[r2SCAN] CsKNb2O6 (R3m): net magnetic moment μ = 0.0 μB per atom
[PBEsol] Ga2S3 (C2): net magnetic moment μ = 0.0 μB per atom
[r2SCAN] B2S3 (P1): net magnetic moment μ = 0.0 μB per atom
[r2SCAN+rVV10] NaTaTe2 (P21/m): net magnetic moment μ = 0.0 μB per atom
[r2SCAN+rVV10] SrRuN (P42/mmc) (remark: the magnetic order is undecided): net magnetic moment μ = 0.0 μB per atom
[r2SCAN] Na2BaAs2 (I4/mmm): net magnetic moment μ = 0.0 μB per atom
[vdW-DF-cx] NbTcO6 (P1): net magnetic moment μ = 0.0 μB per atom
[vdW-DF3-opt2] rock-salt SnS: net magnetic moment μ = 0.0 μB per atom
[PBEsol] Na4PtAu (I422): net magnetic moment μ = 0.0 μB per atom
[r2SCAN] Mg2Ir3Zn (P63/mmc) (remark: the magnetic order is undecided): net magnetic moment μ = 0.0 μB per atom
[r2SCAN] Nd3Dy(BO3)4 (Pm) (remark: 4f moments left out): net magnetic moment μ = 0.0 μB per atom
[r2SCAN] KBi(CO3)2 (C2/c): net magnetic moment μ = 0.0 μB per atom
[r2SCAN+rVV10] IrI2Cl (P-1): net magnetic moment μ = 0.0 μB per atom
[r2SCAN+D4] Ti3H4Se8 (P-1): net magnetic moment μ = 0.0 μB per atom
[r2SCAN] Li12ScF15 (C2/m): net magnetic moment μ = 0.0 μB per atom
[r2SCAN] Ti2WCo9 (R3m): net magnetic moment μ = 0.6 μB per atom